## Ca4CoNi3O4 (space group Fmmm, no. 69)
r2SCAN results
calculated energy gap: 0.00 eV

## Mg6Rh2Pd (space group P-3m1), (0001) surface, 16.9 Å film
r2SCAN results
surface energy σ: 1.10 J/m2

## HfWTi2O8 (space group P-4m2, no. 115)
PBEsol results
electronic DOS in a window of about ±0.4 eV centered on the Fermi energy: 0.233 states/eV per atom

## ordered Ga0.25Al0.75As (space group R3m, no. 160), neutral vacant Al site (site 3 of 6), 48-atom cell
HSE06 results
calculated largest gap near EF: 1.071 eV
calculated occupied-unoccupied gap: 0.000 eV
experiment: undoped Ga0.25Al0.75As (alloy, F-43m): band gap = 2.0 eV (300 K, indirect, Schottky barrier photoresponse)